First-principles data

BaCa2SbAs (P4mm) by r²SCAN+rVV10 => electron occupation of the 4s subshell per arsenic atom 1.8, barycentre of the filled part of the As 4s band referenced to the valence band edge E<sub>v</sub> -8.97 eV, electron occupation of the 4p subshell per arsenic atom 5.0, barycentre of the filled part of the As 4p band referenced to the valence band edge E<sub>v</sub> -0.84 eV